With GGA-PBE, we obtain for BiGeSbTe₄ (space group P2) (+2.4% (001) biaxial strain, out-of-plane dimension fixed) a mean distance to the nearest neighbour of 2.887 Å, a shortest distance from Bi to its first shell of neighbours of 2.966 Å and a longest distance from Bi to its first shell of neighbours of 3.569 Å.